crystal & system & theory & remark & result \\
\hline
the gas-phase reaction MoO(OiPr)4 → MoO(OiPr)3 + OiPr & - & ωB97M(2)//PBE0-D3(BJ) & not checked against measurements & bond dissociation enthalpy, ΔH_298 290.1 kJ mol⁻¹ \\
gas-phase reaction GeH → Ge + H & - & ωB97M(2)//PBE0-D3(BJ) & - & bond dissociation enthalpy, ΔH_298 269.2 kJ mol⁻¹ \\
gas-phase reaction NbF5(NMe3) → NbF5 + NMe3 & - & PBE0-D3(BJ) & not checked against measurements & bond dissociation enthalpy, ΔH_298 114.4 kJ mol⁻¹; molar reaction entropy Δ_rS_m at 298 K and 1 bar 160 J/(mol K) \\
gas-phase reaction Fe(OAc)2 → Fe(OAc) + OAc & - & ωB97M-V//PBE0-D3(BJ) & not checked against measurements; the functionals disagree widely; a ground state's spin is unsure & bond dissociation enthalpy, ΔH_298 493.5 kJ mol⁻¹; reaction free energy at 298 K and 1 bar 440 kJ mol⁻¹; reaction free energy at 500 K and 1 bar 402 kJ mol⁻¹; reaction free energy at 700 K and 1 bar 364 kJ mol⁻¹ \\
gas-phase reaction Ga(NHtBu)3 → Ga(NHtBu)2 + NHtBu & - & r²SCAN-D4//PBE0-D3(BJ) & not checked against measurements & bond dissociation enthalpy, ΔH_298 311.3 kJ mol⁻¹ \\
the gas-phase reaction WF6 → WF5 + F & - & r²SCAN-D4//PBE0-D3(BJ) & - & bond dissociation enthalpy, ΔH_298 525.3 kJ mol⁻¹ \\
the gas-phase reaction Ba(EtCp)2 → Ba(EtCp) + EtCp & - & r²SCAN-D4//PBE0-D3(BJ) & not checked against measurements & bond dissociation enthalpy, ΔH_298 354.6 kJ mol⁻¹ \\
the gas-phase reaction La(SiMe3)Cl2 → LaCl2 + SiMe3 & - & CCSD(T)//PBE0-D3(BJ) & not checked against measurements & bond dissociation enthalpy, ΔH_298 230.2 kJ mol⁻¹ \\
gas-phase reaction AlH2Et → AlHEt + H & - & ωB97M(2)//PBE0-D3(BJ) & not checked against measurements & bond dissociation enthalpy, ΔH_298 356.0 kJ mol⁻¹ \\
the gas-phase reaction Co(MeCp)(C4H6) → Co(MeCp) + butadiene & C4H6: butadiene & ωB97M-V//PBE0-D3(BJ) & not checked against measurements; unsure, as CCSD(T) disagrees & bond dissociation enthalpy, ΔH_298 227.6 kJ mol⁻¹; reaction free energy at 298 K and 1 bar 165 kJ mol⁻¹; reaction free energy at 500 K and 1 bar 121 kJ mol⁻¹; reaction free energy at 700 K and 1 bar 78 kJ mol⁻¹ \\
gas-phase reaction SrMe2 → SrMe + Me & - & ωB97M(2)//PBE0-D3(BJ) & not checked against measurements & bond dissociation enthalpy, ΔH_298 185.9 kJ mol⁻¹ \\
gas-phase reaction SeMe2 → SeMe + Me & - & CCSD(T)//PBE0-D3(BJ) & - & bond dissociation enthalpy, ΔH_298 259.5 kJ mol⁻¹ \\
gas-phase reaction ZrCl3Br → ZrCl2Br + Cl & - & ωB97M(2)//PBE0-D3(BJ) & not checked against measurements & bond dissociation enthalpy, ΔH_298 472.4 kJ mol⁻¹ \\
gas-phase reaction HfCl4(OMe2) → HfCl4 + Me2O & - & ωB97M-V//PBE0-D3(BJ) & not checked against measurements & bond dissociation enthalpy, ΔH_298 74.1 kJ mol⁻¹; reaction free energy at 298 K and 1 bar 30 kJ mol⁻¹; reaction free energy at 500 K and 1 bar -1 kJ mol⁻¹; reaction free energy at 700 K and 1 bar -32 kJ mol⁻¹ \\
the gas-phase reaction GeH3(NiPr2) → GeH3 + NiPr2 & - & ωB97M(2)//PBE0-D3(BJ) & not checked against measurements & bond dissociation enthalpy, ΔH_298 293.5 kJ mol⁻¹ \\
gas-phase reaction Ti(OMe)4(PMe3) → Ti(OMe)4 + PMe3 & - & r²SCAN-D4//PBE0-D3(BJ) & not checked against measurements & bond dissociation enthalpy, ΔH_298 36.3 kJ mol⁻¹ \\
gas-phase reaction SeMe(SH) → SeMe + SH & - & ωB97M-V//PBE0-D3(BJ) & not checked against measurements & bond dissociation enthalpy, ΔH_298 234.5 kJ mol⁻¹; reaction free energy at 298 K and 1 bar 195 kJ mol⁻¹; reaction free energy at 500 K and 1 bar 167 kJ mol⁻¹; reaction free energy at 700 K and 1 bar 140 kJ mol⁻¹ \\
gas-phase reaction YCp2(OSiMe3) → YCp2 + OSiMe3 & - & PBE0-D3(BJ) & not checked against measurements & bond dissociation enthalpy, ΔH_298 538.5 kJ mol⁻¹; molar reaction entropy Δ_rS_m at 298 K and 1 bar 180 J/(mol K) \\
gas-phase reaction Si(NHEt)(NMe2)3 → Si(NMe2)3 + NHEt & - & ωB97M(2)//PBE0-D3(BJ) & not checked against measurements & bond dissociation enthalpy, ΔH_298 444.6 kJ mol⁻¹ \\
gas-phase reaction In(NEt2)3 → In(NEt2)2 + NEt2 & - & ωB97M(2)//PBE0-D3(BJ) & not checked against measurements & bond dissociation enthalpy, ΔH_298 240.2 kJ mol⁻¹ \\
gas-phase reaction Zn(NHMe)2 → Zn(NHMe) + NHMe & - & ωB97M-V//PBE0-D3(BJ) & not checked against measurements & bond dissociation enthalpy, ΔH_298 317.4 kJ mol⁻¹; reaction free energy at 298 K and 1 bar 266 kJ mol⁻¹; reaction free energy at 500 K and 1 bar 229 kJ mol⁻¹; reaction free energy at 700 K and 1 bar 192 kJ mol⁻¹ \\
gas-phase reaction GeCl3(OH) → GeCl2(OH) + Cl & - & ωB97M-V//PBE0-D3(BJ) & - & bond dissociation enthalpy, ΔH_298 376.1 kJ mol⁻¹; reaction free energy at 298 K and 1 bar 334 kJ mol⁻¹; reaction free energy at 500 K and 1 bar 304 kJ mol⁻¹; reaction free energy at 700 K and 1 bar 275 kJ mol⁻¹ \\
the gas-phase reaction RhI2 → RhI + I & - & ωB97M-V//PBE0-D3(BJ) in PySCF & not checked against measurements; a ground state's spin is unsure; spin-orbit coupling is treated only roughly & bond dissociation enthalpy, ΔH_298 159.1 kJ mol⁻¹ \\
gas-phase reaction TiF4(PMe3) → TiF4 + PMe3 & - & CCSD(T)//PBE0-D3(BJ) & not checked against measurements & bond dissociation enthalpy, ΔH_298 65.6 kJ mol⁻¹ \\